First-principles data

SrIrO3 in Cmcm by r²SCAN => ΔHf -1.8 eV per atom
InGa7N8 in Cm by r²SCAN => V/N 12 Å^3/atom
RhGa8 in I4/mcm, spin-orbit: if heavy by anisotropic Eliashberg theory in r²SCAN => superconducting transition temperature from anisotropic Eliashberg theory in r2SCAN, including any correction for spin-orbit coupling 5.0 K
Cu2InGaO4 in P-3m1, (10-10) facet by r²SCAN => ionization energy 5.0 eV
zinc-blende beryllium sulphide by r²SCAN => electronic dielectric permittivity εel (r2SCAN meta-GGA) 4.94
VReS4 in Pnma by r²SCAN+rVV10 => ρ 5.77 g/cm³, energy above the lowest-energy combination of other phases 6 meV atom⁻¹, cohesive energy (E_coh) 5.12 eV per atom
Lu2Zn5Hf5F36 in P-1 by PBE0 => V/N 18 Å^3/atom
CaHf3B8 in P6/mmm by LDA => V/N 10 Å^3/atom
Be6GeO8 in I-42m by r²SCAN => V/N 8 Å^3/atom
Y5SiS4 in I4/m, (310) facet by r²SCAN => surface energy γ 0.7 J m⁻²
RbSr10SnSb9 in Iba2, temperature: 300 by Boltzmann equation in r²SCAN => mean ratio of phonon line width to phonon frequency at 300 K (DFT-BTE, r2SCAN) 3.89 %, proportion of κL due to wave-like phonon tunnelling at 300 K (Boltzmann equation, r2SCAN) 57.50 %
MgAl3SiP5 in C222 by HSE06 => theoretical bandgap energy 2.1 eV
c-trizirconium tetranitride in I-43d by HSE06 => theoretical minimum direct energy gap 1.56 eV, theoretical band gap including spin-orbit coupling 1.53 eV; vs expt.: band gap 1.6 eV (cubic Th3P4 type, direct; spectroscopy combined with theory, soft X-ray spectroscopy), band gap 1.6 eV (cubic (c-Zr3N4))
Cs3KSe4 in Immm, (001) facet by r²SCAN+rVV10 => surface energy γ 0.2 J m⁻²
Cs2Cd5Sb4 in Cmcm by HSE06 => theoretical minimum direct energy gap 0.77 eV
Li2PdAg2 in R-3m by r²SCAN => ΔHf -0.2 eV per atom
Mg4RhPd in P4/mmm by r²SCAN => ρ 4.89 g/cm³, energy above the lowest-energy combination of other phases 8 meV atom⁻¹, cohesive energy (E_coh) 3.20 eV per atom, density of states at the Fermi level 0.32 per eV per atom
scandium orthoaluminate in Cmc2_1 by r²SCAN => ΔHf -3.5 eV per atom
Hf2ON2 in P1 by r²SCAN => net magnetic moment μ 0.0 Bohr magnetons per atom
MoTc2C2 in P63/mmc, (10-11) surface by r²SCAN => electron work function 4.8 eV
CaIn2Se4 in Cccm by r²SCAN+rVV10 => ΔHf -1.1 eV per atom
BeAlCrSe4 in Imma, (211) facet by r²SCAN (remark: may be polar) => surface energy γ 0.6 J m⁻²
Al2GeS in I-42d by Boltzmann equation in r²SCAN => proportion of κL due to wave-like phonon tunnelling at 300 K (Boltzmann equation, r2SCAN) 1.50 %, max-to-min anisotropy ratio of the phonon thermal conductivity at 300 K from r²SCAN BTE calculations 1.06, r2SCAN BTE phonon thermal conductivity κph in the direction of poorest heat conduction at 300 K 16.35 W/m·K, mean ratio of phonon line width to phonon frequency at 300 K (DFT-BTE, r2SCAN) 0.71 %, average lattice thermal conductivity at 300 K from the Boltzmann transport equation with r2SCAN 16.70 W/m·K
KPbLaSn2Te5 in R3m, temperature: 600, bands: hse06, carriers: electrons, doping: 19 by strained cells' stresses (r²SCAN+rVV10) => longitudinal elastic constant cl (input to AMSET) 59 GPa
Pa2SnN2 in I4/mmm by r²SCAN => ΔHf -1.6 eV per atom
Be2NOF5 in P2_12_12_1, (010) facet by r²SCAN+rVV10 (remark: perhaps lowered by a distortion) => surface energy γ 0.3 J m⁻²
MgHgSi2As4 in I-4 by DD-RSH-CAM with spin-orbit coupling => theoretical bandgap energy 1.6 eV
LiMnF3 in R3c by r²SCAN+U => ρ 3.60 g/cm³, energy above the lowest-energy combination of other phases 18 meV atom⁻¹
Al2S3 in Pnma by r²SCAN => electronic dielectric permittivity εel (r2SCAN meta-GGA) 4.68
K2AgAuS2 in P2_1/c by r²SCANh => V/N 31 Å^3/atom
Mg4HfN4 in P2/m by r²SCAN => electron effective mass for density of states calculations 0.56 mₑ, DOS effective mass md* for holes 2.19 mₑ, closest approach in energy of the next band to the lowest conduction band in the vicinity of the CBM 0.87 eV, lightest principal electron mass 0.42 mₑ, largest principal value of the conduction-band effective mass tensor 0.73 mₑ, abs(Ec↑ − Ec↓) 0.00 eV
Pb4HfSn2TeO13 in P2_1 by r²SCAN => ΔHf -1.8 eV per atom